DFT results

compound	space group	functional	cell volume per atom [A^3/atom]
HfTiCoRh	F-43m	r2SCAN meta-GGA	15.5
PuPoO₄	No. 141	r2SCAN+U	13.3
Rb₃Na₂IrO₆	No. 12	r2SCAN meta-GGA	15.6
Ca₂Sc₄Bi₃O₂	No. 139	r2SCAN meta-GGA	22.2
La₄GeS₂	No. 63	r2SCAN+rVV10	28.6
Y₄GaCBi	No. 63	r2SCAN meta-GGA	25.6
YbCu4Al8	I4/mmm	r2SCAN meta-GGA	14.9
CoMnO₄	No. 2	r2SCAN+U	8.9
W₂Al₅	No. 127	r2SCAN meta-GGA	16.2
GaHfMoO₆	No. 102	r2SCAN+U	11.2
CuScW₂O₈	No. 2	r2SCAN meta-GGA	11.9
Ba₂ThBe₂As₄	No. 12	r2SCAN+rVV10	25.3
YCoIr	Imma	r2SCAN meta-GGA	16.8
CaTaN2	R-3m	r2SCAN meta-GGA	12.0
Y4Mg	R-3m	r2SCAN meta-GGA	31.7
TlPbH₂Cl₈	No. 2	r2SCAN+rVV10	25.6